{"formula": "Si2Te3", "case": "neutral silicon antisite on the tellurium site (Si_Te) in a sheet, Si-rich environment, 30 atoms per supercell", "xc": "r2SCAN", "formation energy [eV]": 1.64}
{"formula": "CdZn2Se2Te", "sg": "#156", "case": "neutral cadmium vacancy (V_Cd), vs. pure elements, 24 atoms/cell", "xc": "HSE06", "remark": "doubtful: it includes the strain energy of another functional's geometry", "formation energy [eV]": 3.77}